Simulation summary

Compound; Symmetry; Functional; Result
B19 AuCd; Pmma, #51; r²SCAN; "unscreened plasma energy of the conduction electrons 8.87 eV; smallest eigenvalue of the unscreened plasma frequency tensor 8.68 eV; LSPR quality factor −ε′/ε″ (λ = 633 nm) 1.3; solar absorptivity of the opaque material 16 %; light transmittance τ_v of a 10 nm layer 23 %; hyperbolic bandwidth 0.00 eV"
Y2Zn2Ga; Cmmm, #65; r²SCAN; "unscreened plasma energy of the conduction electrons 4.52 eV; smallest eigenvalue of the unscreened plasma frequency tensor 3.63 eV; lowest plasmon energy 13.39 eV; LSPR quality factor −ε′/ε″ (λ = 633 nm) 0.03; solar absorptivity of the opaque material 43 %; light transmittance τ_v of a 10 nm layer 32 %"
SrNiPdSn2; I-4m2, #119; r²SCAN; "unscreened plasma energy of the conduction electrons 5.13 eV; smallest eigenvalue of the unscreened plasma frequency tensor 5.03 eV; lowest plasmon energy 12.19 eV; solar absorptivity of the opaque material 43 %; light transmittance τ_v of a 10 nm layer 36 %; hyperbolic bandwidth 0.00 eV"
Zr3RhGa5; P-62m, #189; r²SCAN; "unscreened plasma energy of the conduction electrons 3.17 eV; smallest eigenvalue of the unscreened plasma frequency tensor 2.90 eV; lowest plasmon energy 15.73 eV; solar absorptivity of the opaque material 48 %; light transmittance τ_v of a 10 nm layer 17 %; hyperbolic bandwidth 0.00 eV"
TiNbCP; P-6m2, #187; r²SCAN; "unscreened plasma energy of the conduction electrons 2.38 eV; smallest eigenvalue of the unscreened plasma frequency tensor 2.05 eV; lowest plasmon energy 21.26 eV; solar absorptivity of the opaque material 45 %; light transmittance τ_v of a 10 nm layer 22 %; hyperbolic bandwidth 0.00 eV"
Ba4Pd3Ga; Pmm2, #25; r²SCAN; "unscreened plasma energy of the conduction electrons 2.52 eV; smallest eigenvalue of the unscreened plasma frequency tensor 1.48 eV; lowest plasmon energy 6.23 eV; solar absorptivity of the opaque material 51 %; light transmittance τ_v of a 10 nm layer 39 %; hyperbolic bandwidth 0.00 eV"
Hf2Ru3Al; P4/mmm, #123; r²SCAN; "unscreened plasma energy of the conduction electrons 5.02 eV; smallest eigenvalue of the unscreened plasma frequency tensor 4.75 eV; lowest plasmon energy 16.46 eV; solar absorptivity of the opaque material 50 %; light transmittance τ_v of a 10 nm layer 23 %; hyperbolic bandwidth 0.00 eV"
LaNi2Pt; R-3m; r²SCAN; "unscreened plasma energy of the conduction electrons 4.55 eV; smallest eigenvalue of the unscreened plasma frequency tensor 2.70 eV; lowest plasmon energy 22.57 eV; solar absorptivity of the opaque material 42 %; light transmittance τ_v of a 10 nm layer 28 %; hyperbolic bandwidth 0.25 eV"